(001)-oriented polar orthorhombic Hf0.5Zr0.5O2 (space group Pca2_1) between short-circuited (110)-oriented molybdenum electrodes, 8 cation planes thick, ordered alloy, at -1% biaxial strain, bcc Mo strained to fit the film, abrupt single-domain model, polarization counted from cubic fluorite, at the interface that the polarization points away from / r2SCAN+rVV10 (remark: not checked against measurements) / 2D density of O(film)···Mo(electrode) close contacts 18.0 per nm² / minimum d(O–Mo) across the interface (film O, electrode Mo) 2.06 Å / average O–Mo contact length (O in the film, Mo in the electrode) 2.16 Å / 2D density of Hf(film)···Mo(electrode) close contacts 15.5 per nm² / minimum d(Hf–Mo) across the interface (film Hf, electrode Mo) 3.03 Å / average Hf–Mo contact length (Hf in the film, Mo in the electrode) 3.47 Å